First-principles data

Y6Zn23 in Fm-3m by RPBE (remark: −2.47 eV on another face) → adsorption energy of OH by RPBE -2.20 eV
Hf3Te2 in I4/mmm by r²SCAN+D4 → density 10.43 g/cm³, energy above competing phases -35 meV/atom, states at Fermi level 0.37 per eV per atom